At the r2SCAN+U, with HSE06's ε∞ level, Be2Cu3B6O14 (space group P-43m, #215) shows a static εr of 13.2.
At the r2SCAN meta-GGA level, Sc4Ca3O8 (space group C2/m, #12) shows a magnetic moment of 0.00 μB per atom.
At the r2SCAN+U level, Nb2TiO3 (space group P4/mmm, #123) shows a magnetic moment of 0.00 μB per atom.
According to DFT-LDA, Cu3In (space group Cmcm) has an E_form of 0.02 eV atom⁻¹.
According to r2SCAN meta-GGA, AlBe16Pd4Li3 (space group P-43m, #215) has an E_form of -0.34 eV atom⁻¹.
At the r2SCAN+rVV10 level, PbTi6Te(211) (space group Pm-3, #200) shows a WF of 3.70 eV.
At the r2SCANh level, Zn7Hg5S12 (space group P21, #4) (remark: without LO-TO splitting) shows a highest phonon wavenumber at q = 0 (without LO–TO splitting) of 335 cm⁻¹.
According to r2SCANh, Ta7Cu3O19 (space group P63/m, #176) has a calculated minimum direct band gap of 2.34 eV, a calculated E_gap with SO coupling of 2.15 eV, a density ρ of 8.67 g cm⁻³ and a formation energy ΔEcp relative to the most competing phases of 16 meV atom⁻¹.